Calculated properties

CuAu-ordered InGaSb2 (P-4m2), -1.6% uniaxial strain along [100]
functional: GGA-PBEsol
lowest optical phonon at the zone centre (negative if imaginary): 40.63 cm⁻¹

Y5AlN6 (P-6m2)
functional: GGA-PBEsol
volume: 15.8 Å³/atom

BiSbTe3 (No. 62)
functional: GGA-PBE
remark: doubtful: it includes the strain energy of another functional's geometry
formation energy: -0.12 eV/atom

ZrTi (Pm-3m)
functional: EAM (force field)
volume: 20.2 Å³/atom

GaInNAs (No. 156)
functional: r²SCAN
formation energy: 0.11 eV/atom

LaScO3 (P2/m)
functional: r²SCAN
hole mass (harmonic mean over directions): 1.587 m_e

intermetallic PdPtNi2 (No. 166)
functional: PET-OMat-S (machine-learned potential)
formation energy: 0.00 eV/atom

MoW3S7Te, nanosheet, biaxial strain ε∥ = -1.2%
functional: r²SCAN
remark: doubtful
electron affinity: 3.55 eV